First-principles data

At the SevenNet-l3i5 (machine-learned potential) level, BaNi2Zn3 (Cmcm) shows a K0 of 73 GPa.
According to DFT-r2SCAN, K2Mg2AsBi (P4mm) has a K0 of 26 GPa.
At the DFT-PBEsol level, Hf4ZrCo5 (P4/mmm, #123) shows a K0 of 152 GPa.
At the PET-OMat-S (machine-learned potential) level, RhAg6Au2 (Immm, #71) shows a K0 of 105 GPa.
According to PET-OMat-S (machine-learned potential), La2Sc2HfZrPt4 (C222, #21) has a K0 of 102 GPa.
At the PET-OMat-S (machine-learned potential) level, La3FeAl3Si2 (P-62m) shows a K0 of 76 GPa.
At the DFT-PBEsol level, BaAgVTe3 (P2_1/m, #11) shows a K0 of 42 GPa.
According to DFT-r2SCAN, AuAsO4 (C2/c, #15) has a K0 of 28 GPa.
According to DFT-PBEsol, Zr4InGe (P4/mcc, #124) has a K0 of 114 GPa.
At the SevenNet-0 (machine-learned potential) level, PtAg2Cu3 (Pmmm) shows a K0 of 114 GPa.
At the MACE-MPA-0 (machine-learned potential) level, CoOs3Ga (Cm) shows a K0 of 239 GPa.
According to PET-OMat-S (machine-learned potential), Pb2Sn4Zn2SeS7 (P1, #1) has a K0 of 22 GPa.
At the MACE-MPA-0 (machine-learned potential) level, ZrTiGe (Ima2, #46) shows a K0 of 112 GPa.
According to SevenNet-0 (machine-learned potential), MgCr5Te6Se2 (R3m, #160) has a K0 of 53 GPa.
At the DFT-PBEsol level, Cs2K3CuBi2 (R3m, #160) shows a K0 of 14 GPa.
According to MACE-MPA-0 (machine-learned potential), TiRuTaVO8 (Imm2, #44) has a K0 of 183 GPa.
At the PET-OMat-S (machine-learned potential) level, Cs3KSc4Te8 (Imm2, #44) shows a K0 of 29 GPa.
At the DFT-PBEsol level, CsRb2Ag3AsP (R3m, #160) shows a K0 of 25 GPa.
At the MACE-MPA-0 (machine-learned potential) level, InAuAs2 (C2/m, #12) shows a K0 of 46 GPa.
According to DFT-PBEsol, Rb2K2CdP2 (R-3m, #166) has a K0 of 16 GPa.
According to DFT-r2SCAN, InAlSe2 (P-1, #2) has a K0 of 17 GPa.
According to DFT-PBEsol, Mo5Al (C2/m, #12) has a K0 of 241 GPa.
According to SevenNet-0 (machine-learned potential), Mg4SiGeO8 (Pmc2_1, #26) has a K0 of 112 GPa.
According to PET-OMat-S (machine-learned potential), Ta3V3RhNi (R3, #146) has a K0 of 199 GPa.
According to DFT-PBEsol, Ca5Mg (P4/mmm, #123) has a K0 of 20 GPa.
According to PET-OMat-S (machine-learned potential), Ho2Fe6BC3 (P-6m2, #187) has a K0 of 240 GPa.
According to PET-OMAD-S (machine-learned potential), Ca3AgIn2 (P4/mmm, #123) has a K0 of 38 GPa.
At the Stillinger-Weber (force field) level, Cd5SSeTe3 (R3m) shows a K0 of 48 GPa.
According to DFT-r2SCAN, YTaN2O (Ima2, #46) has a K0 of 219 GPa.
At the DFT-HSE06 level, InAlGa2P3As (Pm, #6) shows a K0 of 79 GPa.
According to DFT-PBEsol, Cs2NH5 (Cm) has a K0 of 10 GPa.
According to DFT-r2SCAN, Sc2Rh4ZnAgB (I4mm, #107) has a K0 of 167 GPa.